[r2SCAN+SOC] LaPt4Ni (P-31m), substitutional Ir impurity at the Pt site (Ir_Pt) (6-fold site), substituted fraction x = 1/24 (remark: doubtful: it includes the strain energy of another functional's geometry): energy of substitution = 0.89 eV
[TM] MoSi7C8 (I-4m2), substitutional B impurity at the Si site (B_Si) (site 1 of 2), substituted fraction x = 1/14 (remark: doubtful: it includes the strain energy of another functional's geometry): energy of substitution = 0.92 eV
[DFT-r2SCAN] CaCuSn (P4/nmm), substitutional Mn impurity at the Cu site (Mn_Cu), substituted fraction x = 1/8: energy of substitution = -0.03 eV
[r2SCAN+rVV10] TiAu2 (I4/mmm), substitutional Zr impurity at the Au site (Zr_Au), substituted fraction x = 1/18 (remark: doubtful: it includes the strain energy of another functional's geometry): energy of substitution = 1.08 eV
[MACE-MPA-0 (machine-learned potential)] MoP (P3m1), substitutional In impurity at the Mo site (In_Mo), substituted fraction x = 1/18: energy of substitution = 3.65 eV
[DFT-HSE06] MgLa2Ir3Ge4 (C222), substitutional Ga impurity at the Ge site (Ga_Ge) (site 1 of 3), substituted fraction x = 1/12: energy of substitution = 0.19 eV
[PET-OMat-S (machine-learned potential)] Ga2AsSb (Cm), substitutional Pb impurity at the Ga site (Pb_Ga) (site 4 of 8), substituted fraction x = 1/24: energy of substitution = 1.22 eV
[SevenNet-l3i5 (machine-learned potential)] NbTe4 (C2/c), substitutional Sn impurity at the Nb site (Sn_Nb), substituted fraction x = 1/6: energy of substitution = 1.65 eV
[PET-OMat-S (machine-learned potential)] TiNb3C2As2 (P3m1), substitutional Zr impurity at the Ti site (Zr_Ti), substituted fraction x = 1/4: energy of substitution = -0.01 eV
[LAK] ScOsGe (P-62m), substitutional Si impurity at the Ge site (Si_Ge) (next to 6 Os and 3 Sc), substituted fraction x = 1/9 (remark: doubtful: it includes the strain energy of another functional's geometry): energy of substitution = -1.32 eV
[SOGGA] InGaAl2N4 (P-42c), Mg substituting for In, 1 in 4: energy of substitution = 0.21 eV
[MACE-MPA-0+D3(BJ) (machine-learned potential)] Ba2PbB6O12 (R-3), substitutional Sr impurity at the Ba site (Sr_Ba), substituted fraction x = 1/4: energy of substitution = 0.05 eV
[PET-OMat-S (machine-learned potential)] NbW3Mo2 (P4/mmm), Hf substituting for W (next to 8 W), 1 in 12: energy of substitution = -0.01 eV
[MACE-MPA-0 (machine-learned potential)] Pt10GeSi4 (P-1), substitutional As impurity at the Si site (As_Si) (site 2 of 2), substituted fraction x = 1/8 (remark: doubtful): energy of substitution = 1.97 eV
[r2SCAN+SOC] HfAuN (R-3m), substitutional Cu impurity at the Au site (Cu_Au), substituted fraction x = 1/8: energy of substitution = 1.09 eV
[DFT-PBEsol] LiAgAl2S4 (I-4), substitutional Sb impurity at the S site (Sb_S), substituted fraction x = 1/16 (remark: doubtful): energy of substitution = 3.22 eV
[MS0] MgRh2 (Fd-3m), substitutional Ca impurity at the Mg site (Ca_Mg), substituted fraction x = 1/8 (remark: doubtful: it includes the strain energy of another functional's geometry): energy of substitution = -0.29 eV
[DFT-PBEsol] CaCu2O3 (Pmmn), substitutional Ta impurity at the Ca site (Ta_Ca), substituted fraction x = 1/8: energy of substitution = -0.60 eV
[r2SCAN+SOC] Sc2Pd2Ge (C2/c), substitutional Cu impurity at the Pd site (Cu_Pd), substituted fraction x = 1/12 (remark: doubtful: it includes the strain energy of another functional's geometry): energy of substitution = 0.99 eV
[SevenNet-0+D3(BJ) (machine-learned potential)] In3AlP2Sb2 (Pm), Cd substituting for In (site 3 of 3), 1 in 12: energy of substitution = 0.05 eV
[r2SCAN+SOC] Sc6RhAs2 (P31m), substitutional Ti impurity at the Sc site (Ti_Sc) (12-fold site), substituted fraction x = 1/18 (remark: doubtful: it includes the strain energy of another functional's geometry): energy of substitution = 0.18 eV
[DFT (LDA)] marcasite-type RuN2, substitutional Cu impurity at the Ru site (Cu_Ru), substituted fraction x = 1/8 (remark: doubtful: it includes the strain energy of another functional's geometry): energy of substitution = 1.32 eV
[DFT-PBEsol] BaPd2Cu3 (P6/mmm), Ag substituting for Pd, 1 in 12: energy of substitution = 0.48 eV
[r2SCAN+rVV10] α-As2Te3 (C2/m), substitutional B impurity at the Te site (B_Te) (site 3 of 3), substituted fraction x = 1/18 (remark: doubtful: it includes the strain energy of another functional's geometry): energy of substitution = 2.76 eV
[BLYP] AgCu19 (P-1), substitutional Li impurity at the Cu site (Li_Cu) (site 9 of 10), substituted fraction x = 1/38 (remark: doubtful: it includes the strain energy of another functional's geometry): energy of substitution = -0.54 eV
[DFT-PBEsol] SrNiCuGa (R3m), substitutional Zn impurity at the Cu site (Zn_Cu), substituted fraction x = 1/8 (remark: doubtful): energy of substitution = -0.17 eV
[DFT-HSE06] Y3Sc4N7 (Imm2), substitutional C impurity at the N site (C_N) (site 3 of 7), substituted fraction x = 1/14 (remark: doubtful: it includes the strain energy of another functional's geometry): energy of substitution = 4.36 eV
[DFT (LDA)] In3AlAs2Sb2 (R3m), substitutional Sn impurity at the In site (Sn_In) (next to 1 As and 3 Sb), substituted fraction x = 1/12 (remark: doubtful: it includes the strain energy of another functional's geometry): energy of substitution = 0.53 eV
[DFT-r2SCAN] Zr5CuSb3 (P63/mcm), Na substituting for Zr (8-fold site), 1 in 20: energy of substitution = 1.47 eV
[DFT-HSE06] KCuZrSe3 (Cmcm), substitutional Bi impurity at the Se site (Bi_Se) (3-fold site), substituted fraction x = 1/18 (remark: doubtful: it includes the strain energy of another functional's geometry): energy of substitution = 3.21 eV
[DFT-HSE06] KH2CoPO5 (Pmn21), Si substituting for P, 1 in 4 (remark: doubtful: the cell isn't fully relaxed): energy of substitution = 1.19 eV
[TM] triclinic IrTe2 (P-1), As substituting for Te (site 3 of 5), 1 in 30 (remark: doubtful: it includes the strain energy of another functional's geometry): energy of substitution = 0.34 eV